First-principles data

CH2 on am-SiO2 with a surface OH concentration of 4.1×10¹⁴ cm⁻² (coverage 0.69 per nm², reacted: CH3 (with H from the surface, on O)) was studied in rev-vdW-DF2//r²SCAN+rVV10 (remark: the same calculation in r2SCAN+rVV10 missed its lab check; one small patch, and a learned potential made the glass; the surface is metastable, as it has a lower form; other products may be lower), where its E_ads for reactive adsorption from the gas phase (negative if exothermic) equals -4.11 eV. The reaction Si-N + NH3 → Si-NH2 + H-N of one molecule with one Si-N bond in a-Si3N4 (one representative bond, d(Si–N) = 1.74 Å, forming ∠Si–N–Si = 109° and 130°, attacked Si bound to 4 N, leaving N to 3 Si) was studied in rev-vdW-DF2 on r²SCAN+rVV10 geometries (remark: barely checked against measurements; a learned potential made the glass; probably about 0.2 eV too low, to judge by coupled cluster on molecules; the attacked bond doesn't fully break; a higher saddle may lie on the way), where its energy of the activated complex relative to the free gas and the bare glass equals 2.66 eV. Within HSE06 (relaxed in HSE06), nitrogen substituting for oxygen in amorphous InGaZnO4 with a low density of 5.53 g/cm³ (O site with Ga–O = 1.83 Å, Zn–O = 1.98, 2.49 Å and In–O = 2.16 Å before defect formation) (remark: a learned potential made the glass; not checked against measurements, and a related check on crystals missed; one site in one model) is found to have a donor level (1+/0) below Ec of 1.50 eV, an acceptor level (0/1-) below Ec of 0.77 eV, a transition level (1+/1-) above Ev of 1.51 eV, a donor level (1+/0) above Ev of 1.15 eV and an acceptor level (0/1-) above Ev of 1.87 eV. the gas-phase dissociative electron attachment e⁻ + Ti(NMe2)2(OH) → Ti(NMe2)2⁻ + OH was studied in ωB97M-V//ωB97X-D3(BJ) (remark: not checked against measurements), where its 0 K thermochemical threshold energy equals 4.88 eV. Within RPBE ΔSCF on r²SCAN+rVV10 geometries, a C atom (bonded to H, C and S, and to Ru of the surface; one of 2 alike) of intact adsorbed thiophene on bare (0001)-oriented ruthenium surface (0.99 nm⁻² coverage) (remark: not checked against measurements; at best metastable, as a reacted form is lower) is found to have a core-level C 1s binding-energy shift (relative to C bonded to H, C and S in gaseous thiophene, after adding the adsorbate-free surface's work function) of -1.30 eV. Within r2SCAN meta-GGA, an O atom (bonded to 2 In and 2 Zn; 2.95 Å from the defect) at interstitial H (charge -1; as a hydroxyl; nearest metals Ga at 2.2 Å, Zn at 2.2 Å, Ga at 2.5 Å, Zn at 2.6 Å and In at 3.1 Å) in amorphous 4:2:3 indium-gallium-zinc oxide (remark: not checked against measurements; a learned potential made the glass; metals trap two of the electrons, and in HSE06 such forms are almost never as stable as charge +1; includes a lasting rearrangement of the glass; without the cell's charged background, about 0.2 eV higher per unit of positive charge; with the core hole its sign may differ) is found to have an initial-state O 1s binding energy relative to the average for oxygen in the defect-free film of -0.13 eV and an initial-state ΔBE(O 1s) vs. the same atom without the defect of -0.28 eV. Within r²SCAN+rVV10//rev-vdW-DF2, Mo(NH2)F adsorbed on the Mo/N-terminated (001) surface of β-Mo2N (remark: the same calculation in rev-vdW-DF2 missed its lab check) is found to have an energy of formation from Mo(s), HF(g), NH3(g) and H2(g) of -1.84 eV. Within TASK, an As DB (AsGaIn back-bonded) near Al2O3/In0.5Ga0.5As(001) with As termination (1.3 Å deep in In0.5Ga0.5As, measured from interface 2, its As-terminated (001) bottom face adjoining Al2O3) (remark: one site in one model; one charge is only metastable; the same calculation in HSE06 failed its lab check on Si and SiC) is found to have an energy of the 0/-1 transition level relative to the valence-band edge of In0.5Ga0.5As of -0.40 eV. Within r²SCAN-D4//PBE0-D3(BJ), the gas-phase reaction SbH2(tBu) → SbH + isobutane (remark: not checked against measurements; the products need a change of spin) is found to have an enthalpy of activation, ΔH‡, at T = 298 K for one step of 167.6 kJ/mol. Within rev-vdW-DF2, an ordered monolayer of the phosphonic acid C6H7O3P (R-PO(OH)2 → RPO3H* + ½ H2, R = phenyl) on bare (111)-oriented copper surface (surface density 3.64 molecules per nm², 1 in each cell) (remark: this kind of calculation missed its lab check; such changes were mostly too negative) is found to have a work function shift ΔΦ on coating of -1.31 eV. electron-impact ion-pair formation from gas-phase CHFBr2 giving CFBr2⁺ and H⁻ was studied in B2GP-PLYP-D3(BJ)//ωB97X-D3(BJ) (remark: not checked against measurements), where its 0 K thermochemical threshold energy equals 11.47 eV. Within r2SCAN meta-GGA, a Zn atom (bonded to 4 O at 1.90 to 2.06 Å) (the lower in coupling of 2 such) in gallium zinc oxide (amorphous, 1 Ga per 5 Zn) (defect-free, melt-quenched sample 1) (remark: such values missed their lab check; a learned potential made the glass) is found to have a zinc-67 quadrupolar coupling C_Q of -24.7 MHz and an asymmetry parameter of the nuclear quadrupole interaction of 0.06. An O atom (bonded to 1 In and 3 Zn; to 2 In and 2 Zn without the defect; 3.06 Å from the defect) at an O vacancy (charge +2; the missing O was bonded to 1 In and 3 Zn; nearest metals Zn at 2.3 Å, Zn at 2.3 Å, Zn at 2.5 Å, In at 2.5 Å and Zn at 3.0 Å) in indium zinc oxide (amorphous, 1 In per 1 Zn) was studied in r2SCAN meta-GGA (remark: not checked against measurements; a learned potential made the glass; without the cell's charged background, about 0.2 eV higher per unit of positive charge; with the core hole its sign may differ), where its initial-state O 1s binding energy relative to the average for oxygen in the defect-free film equals 0.44 eV and its initial-state ΔBE(O 1s) vs. the same atom without the defect equals 0.47 eV. Within HSE06 ΔSCF on r²SCAN+rVV10 geometries, a surface O atom (bonded to Al, and to Si of the adsorbate; accepting an H bond from O; 0.3 Å above the adsorbate-free surface's top heavy atom) beside the adsorbed product of the step O-H* + SiCl4 → O-SiCl3* + HCl on hydroxylated α-Al2O3(0001) (15.3 bridging OH/nm²) (0.73 nm⁻² coverage) (remark: its lab check passed, but had no case like this; the product may have lower forms) is found to have an O 1s binding energy (referenced to the vacuum level of the adsorbate-free surface, calibrated to one measured line) of 535.44 eV and an O 1s binding energy shift relative to the substrate peak of 1.28 eV. Within transition-state theory on rev-vdW-DF2//r²SCAN+rVV10, the reaction O-H* + MoO2Br2 → O-MoO2Br* + HBr on native oxide of tungsten, modeled as amorphous WO3 with 4.1 OH per nm² (1.46 nm² periodic slab, gas held at 10 Pa) (remark: this method missed its lab check on sticking probabilities; one patch of a glass that a learned potential made) is found to have a log10 of the net rate per site in s⁻¹ at 150 °C, ignoring competing reactions of -1.1, a log10 of the net rate per site in s⁻¹ at 250 °C, ignoring competing reactions of -1.2, a log10 of the net rate per site in s⁻¹ at 350 °C, ignoring competing reactions of -1.2 and a log10 of the net rate per site in s⁻¹ at 450 °C, ignoring competing reactions of -1.1. Within rev-vdW-DF2, the band of the umbrella of CH3 bonded to Si (3 modes per cell) at the reacting site after the step SiMe3Cl → SiMe3* + Cl* on bare Si(100), with buckled dimers (p(2×2)) (1.2 nm² cell) (remark: the product may have lower forms) is found to have an intensity-weighted mean harmonic frequency of 1222 1/cm. Within ωB97X-D3(BJ), MoO2Cl2 + CH3OH → MoO(CH3O)(OH)Cl2 (addition, gas phase) is found to have an entropy change from separated reactants to the transition state on the singlet potential energy surface at 298 K and 1 bar of -166.3 J/(mol K) and a ZPE correction to the singlet barrier height measured from the isolated reactants of -5.5 kJ/mol. Within rev-vdW-DF2, the reaction Rh(CH2CHCH2)(CO)2(g) → Rh(s) + 11/4 C(s) + CO2(g) + 5/4 CH4(g) (remark: this method missed its lab check, putting depositions too far uphill) is found to have a ΔE_elec of reaction of -2.98 eV, a reaction Gibbs energy at 200 °C with all gaseous species at partial pressures of 1 bar of -3.39 eV, a reaction Gibbs energy at 300 °C with all gaseous species at partial pressures of 1 bar of -3.47 eV and a reaction Gibbs energy at 400 °C with all gaseous species at partial pressures of 1 bar of -3.55 eV. Hf0.75Zr0.25O2:Sr (Pca2₁, 3.12% cation-site substitution, 1.56% of O sites vacant for charge balance) (cell and ions relaxed to zero stress, single Hf23Zr8SrO63 SQS cell) was studied in HSE06 hybrid DFT (remark: not checked against measurements), where its lattice parameter a equals 5.263 Å, its lattice constant b equals 5.046 Å and its c-axis lattice parameter equals 5.091 Å. An O atom (bonded to 1 In, 1 Ga and 1 Zn at 1.84 to 2.14 Å) in amorphous In-Ga-Zn oxide (In:Ga:Zn = 1:2:1) (defect-free, quenched sample 2) was studied in r2SCAN meta-GGA (remark: such values missed their lab check; a learned potential made the glass), where its ¹⁷O NMR quadrupolar coupling parameter C_Q equals 4.85 MHz and its asymmetry parameter of the nuclear quadrupole interaction equals 0.47. a free-standing (001) film of 3 cation layers cut from polar orthorhombic (Pca21) ZrO2 (polar axis c, with 1 × (F⁻ added on the positive face and O replaced by F on the negative face) per 27 Å² cell) was studied in r²SCAN on r²SCAN+rVV10 geometries (remark: not checked against measurements), where its γ_surf (mean of both faces, relative to the crystal and free HF and H2O at 0 K) equals 0.98 J/m2, its energy measured from bulk monoclinic (P21/c) and reservoirs of free HF and H2O at 0 K equals 596.9 meV per cation, its ΔE_bulk of the parent phase relative to the m-phase (P21/c) equals 50.0 meV per cation and its ΔE_vac (P+ surface minus P− surface) equals -1.38 eV. adsorbed AlH on Al/Rh-terminated RhAl(110) was studied in rev-vdW-DF2, where its adsorbate net charge from Bader charge analysis equals 1.03 e, its ΔWF on adsorption, 1.01 nm² per adsorbate equals 0.00 eV and its wavenumber of the stiffest harmonic adsorbate mode equals 1857 1/cm. A H dopant on a N site (HN) in GaN (charge state 0, off-center H resembling a vacancy-interstitial pair, defect density 1e20 cm⁻³) was studied in r²SCAN + T-matrix and Boltzmann transport (remark: this method missed its lab check), where its average inverse relaxation time for phonon-defect scattering at 1 THz equals 0.59 ns⁻¹, its average inverse relaxation time for phonon-defect scattering at 1.5 THz equals 4.2 ns⁻¹, its average inverse relaxation time for phonon-defect scattering at 2 THz equals 25 ns⁻¹, its average inverse relaxation time for phonon-defect scattering at 3 THz equals 97 ns⁻¹, its average inverse relaxation time for phonon-defect scattering at 4 THz equals 68 ns⁻¹ and its average inverse relaxation time for phonon-defect scattering at 6 THz equals 52 ns⁻¹. Within r²SCAN-D4//ωB97X-D3(BJ), the dissociative attachment process e + WF2Cl4 → F + WFCl4⁻ in the gas phase (remark: not checked against measurements) is found to have a 0 K thermochemical threshold energy of 1.38 eV. Mn at the Σ5 (001) twist grain boundary in fcc Rh (one solute per 0.72 nm² of boundary area) was studied in r2SCAN meta-GGA (remark: only its sign was checked against measurements), where its Δ(2γ_int) per solute atom in the Rice-Wang model, solute at its most stable site on either fracture surface (negative = embrittling) equals -0.15 eV and its change in work of separation per unit area (solute at its most stable site on either fracture surface) equals -0.03 J/m2. Within optB88-vdW//r²SCAN+rVV10, the reaction MoO2Cl2 → MoO2Cl* + Cl* on bare CoSi2(111) with the surface stacking sequence Si/Co/Si (1.10 nm² periodic slab model) (remark: not checked against measurements; other bonds change too) is found to have a reaction energy with the products still adsorbed, referenced to the separated reactants of -2.48 eV. An ordered monolayer of the carboxylic acid C12H24O3 (R-COOH → RCOO* + H*, R = 11-hydroxyundecyl, H* on a surface anion) on bare Cu2O(111) surface (surface density 4.84 molecules per nm², 3 in each cell) was studied in r²SCAN+rVV10 on rev-vdW-DF2 geometries (remark: this kind of calculation missed its lab check; such changes were mostly too negative; a non-stoichiometric surface may be more stable; not every molecule is bonded to the surface; protons moved, so the layer isn't quite the equation's product; includes a rearrangement of the surface), where its work function change upon coating (vacuum level shift, no band bending) equals -1.06 eV. the gas-phase ion-pair formation e⁻ + SnCl3(NEtMe) → SnCl3⁻ + NEtMe⁺ (rearranged) + e⁻ was studied in PBE0-D3(BJ)//ωB97X-D3(BJ) (remark: not checked against measurements), where its 0 K thermochemical threshold energy equals 3.62 eV. Within r²SCAN+rVV10, H⁺ bound to O at the 180° (010) domain wall in orthorhombic Pca2_1 HfO2 (no sign change of the tetragonal X2⁻ mode, polar layers in register, net charge +1, defect at fractional position (0.25, 0.75, 0.25) of the nonpolar parent, O site with CN = 3, wall area 53 Å² per defect) (remark: not checked against measurements; the proton changes its anion as the wall passes; uncorrected for its images' field, which can attract the wall) is found to have a magnitude of the defect energy difference between the two domains of 0.008 eV. Within r²SCAN+rVV10, fluorinated HfO2(001) (monoclinic), 7.6 bridging F nm⁻², after adsorption of 3.8 HF nm⁻² (in-plane supercell area: 1.05 nm2) (remark: from a provisional projection; the starting surface has a lower form) is found to have an average ICOHP per intact back bond to F or O prior to modification, for surface Hf subsequently coordinated by 1 added F of -5.07 eV and an avg. ICOHP of intact Hf–F/Hf–O back bonds, after modification, surface Hf with 1 added F of -4.20 eV. Within ωB97M-V//ωB97X-D3(BJ), the gas-phase dissociative ionization e⁻ + SiH3(CH2Ph) → SiH3⁺ + CH2Ph + 2 e⁻ (remark: not checked against measurements) is found to have a 0 K thermochemical threshold energy of 11.23 eV. the third intermediate in the aqueous cleavage of the Si-N bond of Si(NH2)3-NHSiH3 (a cluster model of silicon nitride) by OH⁻ with N(CH3)4⁺ (3 further explicit waters, etchant at 1 mol/L, its parts already together, associative path; at this point: adduct) was studied in ωB97M-V/SMD//B3LYP-D4, where its WBI(Si–N_leaving) equals 0.45, its IAO partial charge of the central Si equals 1.70 e, its IAO charge on the leaving N equals -0.97 e and its Si-O Wiberg bond order (new bond) equals 0.70.